Calculated properties

transition-state theory on r2SCAN+rVV10 run on amorphous Al2O3 with 7.2 OH per nm², carrying the product of O-H* + RuO4 → O-RuO3(OH)*, reaction RuO3(OH)* + H2 → (RuO3(OH)·H2)* (with its H-H bond parted), A = 1.11 nm², P = 10 Pa (remark: not checked against measurements; one patch of a glass that a learned potential made; the slab has a lower form) finished: Arrhenius parameter Ea for the rate constant from the adsorbed state at 250 °C = 0.13 eV, log₁₀ of the Arrhenius prefactor for the surface reaction starting from the adsorbed state, in s⁻¹, at 250 °C = 11.1, lg(k/s⁻¹) for the reaction starting from the adsorbed state, 250 °C = 9.8, lg(k_rev/s⁻¹), T = 250 °C = -19.7, log10 of the fraction of impinging molecules that react at 250 °C = -3.0
detailed balance with unit sticking on r2SCAN+rVV10//rev-vdW-DF2 run on SiBr₂Cl₂ adsorbed on C54-TiSi₂(111) with Si termination (remark: the same calculation in rev-vdW-DF2 missed its lab check on binding energies) finished: log10 k_des (s⁻¹) at 200 °C = 12.8, log10 k_des (s⁻¹) at 300 °C = 13.4, log10 k_des (s⁻¹) at 400 °C = 13.8
HSE06 on r2SCAN geometries run on amorphous multicomponent oxide with In, Ga and Zn cations in a mole ratio of 2:1:3, Zn atom (bonded to 4 O; 3.72 Å from the defect) at interstitial H (charge +1; as a hydroxyl; nearest metals Zn at 2.4 Å, Zn at 2.4 Å, In at 2.7 Å, In at 2.8 Å and In at 2.8 Å) (remark: such values missed their lab check; a learned potential made the glass) finished: zinc-67 quadrupolar coupling C_Q = -21.0 MHz
HSE06-D3(BJ)//r2SCAN+rVV10 with a CCSD(T) cluster correction run on geminal-silanol-terminated α-quartz SiO₂(0001) (9.7 OH nm⁻²), etch step (*O)2SiF(OH) + HF(g) + NH3(g) → (*O)2SiF2 + H2O(g) + NH3(g) (HF replacing OH, with NH3 as the proton's relay), A_cell = 1.44 nm² (remark: not checked against measurements; a lower adsorbed state, with the proton already passed, may exist; a proton is already shared or passed in the adsorbed state) finished: co-adsorption energy of the two reactant molecules (negative if bound) = -1.01 eV
rev-vdW-DF2//r2SCAN+rVV10 run on NiCl₂(101̄4) with a single NiCl₂ unit added, reaction Ni* + Cl* + Hhfac(g) → Ni(hfac)* + HCl(g) at the added Ni atom (originally bonded to 4 Cl), 1.44 nm² slab cell (remark: not checked against measurements) finished: reaction energy of the ligand's uptake = -0.47 eV
scalar-relativistic Hartree-Fock run on two-atom system of uncharged Br and Tl in free space, pair energy minus the sum of the isolated-atom energies, lowest state found (remark: not checked against measurements) finished: interaction energy ΔE_int at 0.35 Å = 9714.6 eV, interaction energy ΔE_int at 0.4 Å = 6714.6 eV, interaction energy ΔE_int at 0.45 Å = 4740.5 eV, interaction energy ΔE_int at 0.5 Å = 3374.0 eV, interaction energy ΔE_int at 0.6 Å = 1812.9 eV, interaction energy ΔE_int at 0.7 Å = 1057.6 eV
harmonic transition-state theory on r2SCAN+rVV10//rev-vdW-DF2 run on the reaction NO* → N* + O* on Cu(111) (remark: the same calculation in rev-vdW-DF2 missed its lab check on barriers) finished: base-10 logarithm of the forward reaction rate constant in s⁻¹ at 200 °C = -1.9, base-10 logarithm of the forward reaction rate constant in s⁻¹ at 300 °C = 0.6, base-10 logarithm of the forward reaction rate constant in s⁻¹ at 400 °C = 2.3, log10 of the reverse reaction rate per site in s⁻¹ at unit coverages and 300 °C = -3.5
LDA + Kubo-Greenwood on PBEsol geometries run on NiSi (space group Pnma, no. 62), randomly placed Ni vacancies, concentration 12% on the nickel sublattice, 6.2 per 100 sites overall, frozen ions, orientationally averaged (remark: not checked against measurements; a cell changed shape, which a film might not allow) finished: ρ_res = 56.5 μΩ-cm, concentration-normalised residual resistivity of the defects = 9.0 μΩ cm per % of sites
HSE06-D3(BJ)//r2SCAN+rVV10 with a ωB97M-V cluster correction run on H-covered Si(110), reaction H* + H* → H2(g) (recombinative desorption) at two bonded surface atoms (Ge-H and Ge-H), 1.25 nm² cell (remark: not checked against measurements; other bonds change too; the surface rearranged as it relaxed) finished: reaction energy to the separated products = 1.61 eV, energy change of reaction up to the adsorbed products = 1.52 eV, energy cost of desorbing the gaseous product from the surface = 0.09 eV
harmonic transition-state theory on RPBE//rev-vdW-DF2 run on elementary step cyclo[CCCH₂CH₂CHCHCH₂CH]* + O* -> cyclo[CCCH₂CH₂CCHCH₂CH]* + OH* on the Rh(211) surface finished: log10 of the forward rate constant in site⁻¹ s⁻¹ at 200 °C and unit coverages = -5.2, log10 of the forward rate constant in site⁻¹ s⁻¹ at 300 °C and unit coverages = -2.0, log10 of the forward rate constant in site⁻¹ s⁻¹ at 400 °C and unit coverages = 0.3, log10 of the reverse reaction rate per site in s⁻¹ at unit coverages and 300 °C = 0.3
r2SCAN+rVV10 run on a shorted capacitor of tetragonal (P4mm) PbTiO3 (001) between Ag(001) electrodes, 17 cation planes thick, ending in PbO, fcc Ag strained to fit the film, abrupt single-domain model (remark: not checked against measurements; the electrode is strained by up to 5.0%; sensitive to the k-mesh; a band edge is near the Fermi level in r2SCAN+rVV10, so carriers may spill into the film) finished: electric flux density D at mid-thickness of the film = 60.5 μC/cm2
RPBE//rev-vdW-DF2 run on *CHC(O)O → *CC(O)O + *H over Mo(110) (remark: not checked against measurements) finished: surface reaction energy ΔE, each adsorbate in its own cell = 0.01 eV
r2SCAN+rVV10 on rescaled rev-vdW-DF2 geometries run on substitutional Ni atom in the top layer of Pt(111) (remark: the same calculation in rev-vdW-DF2 missed its lab check on pure metals) finished: substitutional incorporation energy of Ni from its ferromagnetic elemental solid, with the displaced Pt placed in solid Pt = 0.41 eV
DFT (r2SCAN) run on amorphous multicomponent oxide with In, Ga and Zn cations in a mole ratio of 4:2:3, O atom (bonded to 3 In and 1 Ga; 3.85 Å from the defect) at interstitial H (charge -1; as a hydroxyl; nearest metals Zn at 2.5 Å, Zn at 2.5 Å, In at 2.6 Å, In at 2.9 Å and In at 3.0 Å) (remark: such values missed their lab check; a learned potential made the glass; it may ionize in a larger cell; metals trap two of the electrons, and in HSE06 such forms are almost never as stable as charge +1) finished: ¹⁷O NMR quadrupolar coupling parameter C_Q = 2.83 MHz, quadrupolar asymmetry parameter ηQ = 0.85
r2SCAN+rVV10 run on SiHMe3 adsorbed on bare anatase TiO2(101), undissociated, 0.86 molecules/nm² (remark: not checked against measurements) finished: Ead (negative values indicate attraction to the surface) = -0.72 eV
ωB97M-V//ωB97X-D3(BJ) run on gas-phase reaction HfCl₄ + HCOOH → Hf(HCOO)Cl₃ + HCl finished: Eckart tunnelling correction κ for the highest-energy TS at 100 °C = 1, Eckart tunnelling correction κ for the highest-energy TS at 200 °C = 1, Eckart tunnelling correction κ for the highest-energy TS at 300 °C = 1, Eckart tunnelling correction κ for the highest-energy TS at 400 °C = 1
DFT (r2SCAN) run on hydrogen interstitial (H_i) in a-In-Ga-Zn-O with In:Ga:Zn = 1:1:4, charge state -1, H forms a hydroxyl on an O with one Ga (1.92 Å) and two Zn neighbours (2.11, 2.19 Å), nearest other O 1.9 Å from H (remark: a learned potential made the glass; this method's wavenumbers just missed their lab check) finished: harmonic O-H stretching frequency = 3314 cm^-1, O–H bond length = 0.987 Å, Bader charge of the hydrogen atom = 0.62 e
DFT (r2SCAN) run on Ru substituting for Al at the Σ5 (210)[001] symmetric tilt grain boundary in L1_2-Al₃Sc, on an Al site at a distance of 2.9 Å from the grain boundary plane, 1 solute atom per 1.12 nm² of boundary (remark: not checked against measurements) finished: segregation energy from substitutional solution in the Al₃Sc bulk (negative when the solute is bound) = -0.40 eV
DFT (r2SCAN) run on zinc-blende CdS (space group F-43m), interstitial H finished: dNN(H–S) at q = +1 = 1.35 Å
r2SCAN+rVV10 run on a-SiCN:H with 39 at.% H (modeled as Si₃₆N₂₂C₂₈H₅₄), reaction Si-C + H2 → Si-H + H-C of one molecule with one Si-C bond, at one 1.95 Å Si–C linkage selected for a low-energy saddle point, target Si bonded to 2 N and 2 C, leaving C to 1 H and 3 Si, with Si–C–X angles of 85°, 108° and 122° (remark: this method missed its lab check on reaction energies; the glass is a bond-switching model) finished: reaction energy relative to the gas-phase molecule and the pristine glass (negative = exothermic) = -0.50 eV
transition-state theory on HSE06//r2SCAN+rVV10 with r2SCAN+rVV10's prefactor run on single adatom of Sn on a one-layer-thick MoS₂ sheet (remark: the same calculation in r2SCAN+rVV10 missed its lab check on barriers; functionals disagree on its spin) finished: hop frequency per pathway in the easiest direction at 25 °C = 3.2e+08 s⁻¹, hop frequency per pathway in the easiest direction at 100 °C = 1.3e+09 s⁻¹, hop frequency per pathway in the easiest direction at 250 °C = 6.2e+09 s⁻¹, hop frequency per pathway in the easiest direction at 400 °C = 1.5e+10 s⁻¹
PBE0-D3(BJ) on r2SCAN+rVV10 geometries run on amorphous Ta2O5, one He atom, at one cell's bottleneck, in a ring of 5 Ta and 5 O atoms, centred 1.84 Å from the nearest atom of the undisturbed glass, closest contact He to O 2.37 Å (remark: not checked against measurements; a learned potential made the glass) finished: overall permeation barrier along the optimal minimum-energy path (MEP) through the glass, referenced to the isolated gas species = 0.29 eV, Ea for diffusion (highest transition state on the easiest route through the glass vs. the most stable site) = 0.33 eV
LAK on r2SCAN geometries run on amorphous multicomponent oxide with In, Ga and Zn cations in a mole ratio of 1:3:2, Zn atom (bonded to 4 O at 1.94 to 2.06 Å), defect-free quenched configuration #7 (remark: such values missed their lab check; a learned potential made the glass) finished: zinc-67 quadrupolar coupling C_Q = 22.3 MHz
r2SCAN+rVV10//rev-vdW-DF2 run on solid Ga(CH5N)H3 (CH5N has SMILES CN), molecular crystal, space group C2/c, 4 formula units per primitive cell (remark: the same calculation in rev-vdW-DF2 missed its lab check on differences between like compounds; melting and decomposition are ignored) finished: log10 VP (Pa, 0 °C) = -0.1, log10 VP (Pa, 25 °C) = 1.2, log10 VP (Pa, 50 °C) = 2.2, log10 VP (Pa, 100 °C) = 3.8, temperature for a sublimation pressure of 1 Torr = 321 K